intermetallic ScHfNi2 (Fm-3m) was studied in r2SCAN, where its elastic constant (C11) equals 209 GPa, its elastic constant (C12) equals 107 GPa and its elastic constant (C44) equals 51.9 GPa.
KAgScCl5 (C2/c) was studied in r2SCAN+rVV10, where its energy above hull equals 41 meV/atom, its cohesive energy equals 3.84 eV/atom and its density equals 2.90 g/cm³.
Rb4TiO4 (rubidium titanium oxide) (P-1) was studied in r2SCAN, where its nearest neighbours (Ti–O) equals 1.83 Å and its nearest neighbours (Rb–O) equals 2.75 Å.
MgFeAlO4 (magnesium iron aluminum oxide) (P4_122) was studied in r2SCAN+U, where its electrons per atom (filled shells, Fe 3d) equals 5.6, its band centre from the valence band top (filled shells, Fe 3d) equals -5.68 eV, its electrons per atom (filled shells, Al 3p) equals 0.6, its band centre from the valence band top (filled shells, Al 3p) equals -4.04 eV, its electrons per atom (filled shells, O 2p) equals 5.3 and its band centre from the valence band top (filled shells, O 2p) equals -2.83 eV.
Within r2SCAN, Nd4Rh4Ge3 (neodymium rhodium germanide) (C2/c) is found to have an elastic constant (C46) of 9.0 GPa.
Tl2Ag2ThTe4 (thallium silver thorium telluride) (C2/m) was studied in r2SCAN+rVV10, where its formation energy equals -0.67 eV/atom.
Within r2SCAN+rVV10, CsDyMgTe3 (Cmcm) (remark: 4f levels left out) is found to have a theoretical band gap of 1.99 eV.
HSO3F (P212121) was studied in r2SCAN+rVV10, where its volume equals 11.8 Å³/atom.